Computed values

Compound & Case & Theory & Remark & Adsorbate I–Si bond length [Å] & Adsorbate Si–H bond length [Å] \\
\hline
SiH$_2$I$_2$ adsorbed on the Si-terminated (111) face of NiSi$_2$ after preadsorption of 1.7 PF$_3$ species per nm² & slab area 1.15 × 10⁻¹⁴ cm² per cell & rev-vdW-DF2 & an adsorbed state may be short-lived & 2.46 & 1.49 \\